DFT results

We ran r2SCAN on Ni₃Lu₂Si (space group P6₃/mmc, no. 194) and found that its formation energy from the elements is -0.67 eV per atom.
We ran r2SCAN on VKCs₂F₆ (space group Fm3̄m, no. 225) and found that its mass per unit volume is 4.23 g cm⁻³, its formation energy with respect to competing phases is -45 meV atom⁻¹ and its E_coh is 4.44 eV per atom. As measured, VKCs2F6 (Fm-3m) has a density of 4.2 g/cm³ (elpasolite, powder).